Simulation summary

Calculations on BeZnSnSiAs4 [I-4] with DFT-LDA yield an average electron effective mass of 0.27 m_e.
With PET-OMat-S+D3(BJ) (machine-learned potential), we obtain for CsSrBiBr<sub>6</sub> (cesium strontium bismuth bromide) [#149] (ε<sub>biax</sub> = -1.6% in the (11-20) plane) a mean atomic volume of 42.2 Å³ per atom.
Calculations on RuCo2Ag [P3m1] with PBEsol+SOC yield a DOS within ~0.2 eV of E<sub>F</sub> of 0.983 states/eV per atom, a maximum local spin moment of 1.711 μB and a max. abs. orbital moment on a single atom of 0.104 μB.
Calculations on InBiS<sub>2</sub> (indium bismuth sulfide) [#13] with GGA-PBEsol yield a mean atomic volume of 25.2 Å³ per atom.
With GLLB-SC, we obtain for Hf<sub>2</sub>ZrS<sub>3</sub>Se<sub>3</sub> [#156] a harmonic mean of the directional hole effective masses of 0.305 m_e.
Calculations on BaSr<sub>2</sub>In<sub>3</sub>Sn<sub>3</sub>H<sub>3</sub> [#146] with HSE yield a density of 5.523 g cm⁻³, a ⟨d<sub>NN</sub>⟩ of 2.352 Å, a lattice parameter a of 8.143 Å, a lattice parameter c of 15.96 Å, an average distance between Ba and its 3 nearest neighbours of 2.821 Å and an average distance between Sr and its 3 nearest neighbours of 2.699 Å.
With r2SCAN+rVV10, we obtain for Ru3Rh2Al5 [P2/m] (on the lattice of Ru3Ni2Al5) a DOS within ~0.2 eV of E<sub>F</sub> of 0.508 states/eV per atom.
Calculations on TlK<sub>4</sub>CuO<sub>2</sub>S [#123] with evGW0@r2SCAN yield a computed min. direct gap of 2.473 eV.
With r2SCAN+rVV10, we obtain for V6AlGe [Amm2] a DOS within ~0.2 eV of E<sub>F</sub> of 0.697 states/eV per atom.
With r²SCAN, we obtain for MoCo<sub>2</sub>Al<sub>3</sub> intermetallic [#123] an E<sub>form</sub> of -0.40 eV per atom.
With HSE, we obtain for ZnHgIn<sub>2</sub>F<sub>10</sub> (zinc mercury indium fluoride) [#2] an E<sub>form</sub> of -2.32 eV per atom.
Calculations on LaScZn2 [Fm-3m] with GGA-PBEsol yield a direction-averaged Drude plasma frequency of 3.580 eV, a product of resistivity and electron mean free path, averaged over directions of 12.38 10⁻¹⁶ Ω m², a Poisson's ratio (Hill) of 0.316, an isotropic aggregate V<sub>P</sub> of 4.076 km/s, a v<sub>t</sub> (polycrystal) of 2.113 km/s and a θ<sub>D</sub> from the mean sound velocity of 251.9 K.
Calculations on CdZnAl<sub>3</sub>InO<sub>8</sub> [#8] with r2SCAN+rVV10 yield a mean atomic volume of 10.8 Å³ per atom.
Calculations on WRuIr<sub>2</sub> intermetallic [#119] with PET-OMat-S (machine-learned potential) yield a lowest optical phonon frequency at Γ (imaginary shown as negative) of 94.06 1/cm.
With MACE-MPA-0 (machine-learned potential), we obtain for CaGa<sub>3</sub> intermetallic [#221] a K<sub>0</sub> of 40 GPa.
Calculations on Sr<sub>9</sub>PN<sub>5</sub> [#8] with GGA-PBEsol yield a shear modulus (VRH average) of 18.38 GPa, an E<sub>Hill</sub> of 48.48 GPa, a maximum zone-centre vibrational frequency of the computational cell of 462.1 1/cm, an excess enthalpy over a mechanical mixture of C2/m Sr<sub>3</sub>N<sub>2</sub> and C2/m Sr<sub>3</sub>P<sub>2</sub> of 25.22 meV atom⁻¹, a Poisson's ratio (Hill) of 0.319 and an isotropic aggregate V<sub>P</sub> of 3.993 km/s.